Calculated properties

Q: What does PET-OMAD-S (machine-learned potential) give for rhombohedral In$_{2}$Ga$_{3}$Sb$_{5}$ (space group R3m, No. 160)?
A: The elastic constant C44 is 19.92 GPa, the Poisson's ratio (Hill average) is 0.284, the Vickers hardness (empirical estimate) is 3.402 GPa, the longitudinal speed of sound in a polycrystal is 3.644 km/s, the transverse speed of sound in a polycrystal is 2.002 km/s and the elastic Debye temperature is 211.6 K.